Calculated properties

When SbNbS4 in Cmmm is calculated with SevenNet-0 (machine-learned potential), the lowest optical phonon frequency at Γ (imaginary shown as negative) is -81.27 1/cm.
We ran MACE-MPA-0 (machine-learned potential) on a 2D sheet of ScInS$_{3}$ (scandium indium sulfide) (constrained to the ScInSe$_{3}$ lattice) and found that its lowest optical phonon frequency at Γ (imaginary shown as negative) is 39.78 1/cm.
We ran PBE on Ga3AlAs4 in P-4m2 and found that its lowest optical phonon frequency at Γ (imaginary shown as negative) is 65.98 1/cm.
We ran MEAM (force field) on titanium aluminide in No. 187 (under 8 GPa) and found that its lowest optical phonon frequency at Γ (imaginary shown as negative) is 240.5 1/cm.